When HfNbCr4 [F-43m] is calculated with TM (remark: doubtful: it includes the strain energy of another functional's geometry), the formation energy from the elements is -0.1 eV per atom.
We ran DFT-PBEsol on Ru$_3$Ir [P6$_3$/mmc, no. 194] and found that its volume is 13 Å^3/atom.
We ran MS2 on Zr$_3$Ta$_3$AlIr [R3, no. 146] ((1+1) SL) and found that its density of electronic states g(E) within roughly 0.4 eV on either side of the Fermi level is 0.738 states/eV per atom.
When ordered CsAuTe$_{0.5}$Se$_{0.5}$ [C2/m, no. 12] ((2+2) SL) is calculated with DFT-r2SCAN, the formation energy from the elements is -0.9 eV per atom.
We ran DFT-PBEsol on CrIr [Pmma] and found that its cell parameter a is 4.171 angstrom, its unit-cell edge length b is 2.659 angstrom, its unit-cell parameter c is 4.566 angstrom, its ρ is 16.02 g/cm^3, its average distance from each atom to its closest neighbor is 2.563 angstrom and its avg. distance from Cr to its 12 NNs is 2.608 angstrom.
We ran DSH on AlGaS$_2$Te [Imm2, no. 44] ((1+1) SL) and found that its calculated band gap is 3.4 eV.
When YSi$_3$ [Cmcm, no. 63] is calculated with DFT-r2SCAN, the volume is 19 Å^3/atom.
When Ca₃Sr₃SeTeS₄ [C2, #5] ((2,2) superlattice) is calculated with DFT-HSE06, the avg. distance from Ca to its 6 NNs is 2.970 angstrom and the avg. distance from Sr to its 6 NNs is 3.066 angstrom.